Computed values

A neutral vacant Rh site in Ir3Rh2 (I4/mmm) (cell size N_atoms = 25) was studied in PBEsol, where its electronic density of states near the Fermi level (within about 0.4 eV) equals 1.099 states/eV per atom.

A (111) slab of Ca2Rh (Fm-3m) (7.9 Å thick film) was studied in HSEsol (remark: doubtful: it includes the strain energy of another functional's geometry), where its γ_surf equals 0.59 J m-2.

Within PBEsol, a neutral Li interstitial in LiInP2O7 (P21) (44-atom cell, from the pure elements) is found to have a ΔEf of -0.59 eV.

A neutral vacant Pd site in PdAgS4 (P2/c) (cell size N_atoms = 24) was studied in TASK (remark: doubtful: the cell's symmetry or starting geometry may have kept it from a lower structure), where its electronic density of states near the Fermi level (within about 0.4 eV) equals 0.480 states/eV per atom.